Task: estimate the r2SCAN+rVV10 with HSE06 band edges result for trigonal SnS2(0001)/monoclinic Ba3P14(10-1).
Answer: ΔE_v (film relative to the substrate) -1.02 eV and ΔE_c (film relative to the substrate) -1.17 eV

Q: What does r2SCAN with HSE06 band edges give for the amorphous ZrO2–Ru3Zn interface (remark: a learned potential made the glass; doubtful)?
A: The φ_Bp is 3.74 eV.

Task: estimate the r2SCAN+rVV10 result for cubic AuZn(100) on top of orthorhombic ScAlN2(010) [wurtzite (10-10)] (remark: this method failed a lab check: work of separation).
Answer: W_sep 2.21 J m-2

Task: estimate the r2SCAN+rVV10 result for P63/mmc Ti2GaN(0001) on R-3 ZnTiO3(0001).
Answer: shortest interatomic distance across the interface 2.09 Å and dipole-induced potential shift at the interface 1.53 eV